{"compound": "MoC", "space_group": "P-6m2, No. 187", "system": "solute Zn atoms, element-rich limits at μi = μi(pure element) or where a vacancy formation energy reaches zero, other compounds neglected", "method": "r2SCAN meta-GGA", "remark": "this method missed its lab check; this route is in doubt", "equilibrium activation energy of diffusion by Mo vacancies, from its most stable site (Mo-rich) [eV]": 8.10, "equilibrium activation energy of diffusion by Mo vacancies, from its most stable site (C-rich) [eV]": 7.67}